Simulation summary

[PBEsol] Li₂ZnSiS₄ (I4̄2m, tetragonal): incompressibility = 51 GPa
[PBEsol] MgSbSe₂Br (C2/m, monoclinic): wavenumber of the lowest-lying optical phonon at the Brillouin zone centre (negative if imaginary) = 44.69 1/cm, mean clamped-ion dielectric constant = 8.725, lattice thermal conductivity (κxx + κyy + κzz)/3 at room temperature = 1.418 W/m-K, average κL at room temperature (isotopically pure) = 1.431 W/m-K, orientationally averaged refractive index in the long-wavelength limit = 2.954
[r2SCAN] CaMgIn₂ (Fm3̄m, cubic) (remark: without LO-TO splitting): maximum zone-center phonon frequency (no LO-TO splitting) = 183 1/cm
[PBEsol] CsPN₂ (Fd3̄m, cubic) (remark: doubtful): hole eff. mass (directional harmonic avg.) = 0.682 m_e
[PBEsol] MgIn2ZrN4 (I-42m) (remark: without LO-TO splitting): maximum zone-center phonon frequency (no LO-TO splitting) = 681 1/cm
[PET-MAD-S 1.6 (machine-learned potential)] GaAl3N3As (Cm): volume = 13 Å^3/atom
[r2SCAN] Ga₂AlBP₄ (R3m, rhombohedral), -2.25% biaxial strain in (112̄0), no Poisson relaxation: elastic strain energy = 15.15 meV atom⁻¹, half-trace of the in-plane stress tensor (compression negative) = -6.221 GPa
[PET-MAD-S 1.6 (machine-learned potential)] Y₄GaN₅ (Immm, orthorhombic): volume = 14 Å^3/atom
[r²SCAN+SOC] WMoRuPt (Ama2, orthorhombic): near-Fermi-level density of states (DOS, window half-width ≈ 0.2 eV) = 0.661 states/eV per atom
[LDA] CsK₃H₄O₄ (P1, triclinic) (remark: doubtful): hole eff. mass (directional harmonic avg.) = 2.679 m_e
[MS0] TaVWRu (P4mm, tetragonal): calculated bandgap = 0.0 eV
[r2SCAN] Nd₂Ru₂GeSi (P4mm, tetragonal), under 4 GPa pressure (remark: doubtful: the cell isn't fully relaxed): total magnetic moment per atom = 1.2 Bohr magnetons per atom